First-principles data

CdHgS$_4$Zn$_2$ [#6] by GGA-PBEsol → elastic Debye temperature 251.4 K